First-principles data

Formula  Space group  Method  Optical dielectric constant ε_∞ calculated with HSE06
HgAlF4  P-1  HSE06, on the structure from r2SCAN  2.47
Li2MgGeO4  P2/c  HSE06, on the structure from r2SCAN  3.21
AuSiP  R3m  HSE06, on the structure from r2SCAN+rVV10  11.44
Li2Si2O5  Ccc2  HSE06, on the structure from r2SCAN+rVV10  2.37
AgScS2  Fd-3m  HSE06, on the structure from r2SCAN+rVV10  7.26
InAlSb2  P3m1  HSE06, on the structure from r2SCAN+rVV10  11.00
zircon-type LuPO4  I41/amd  HSE06, on the structure from r2SCAN  3.06
SnP2O7  R-3  HSE06, on the structure from r2SCAN+rVV10  2.53
Tl2SiF6  Fm-3m  HSE06, on the structure from r2SCAN  2.46
SrLu2Al2O7  Ima2  HSE06, on the structure from r2SCAN  3.02
SrMg2As2  P-3m1  HSE06, on the structure from r2SCAN+rVV10  7.49
LaBr3(ClO2)2  C2/m  HSE06, on the structure from r2SCAN  3.86
LiZnNb3O9  P3c1  HSE06, on the structure from r2SCAN  4.85
Pb(HCO2)2  Imm2  HSE06, on the structure from r2SCAN  3.09
AlF3  P6/mmm  HSE06, on the structure from r2SCAN+rVV10  1.76
BeF6  I4/mmm  HSE06, on the structure from r2SCAN  1.68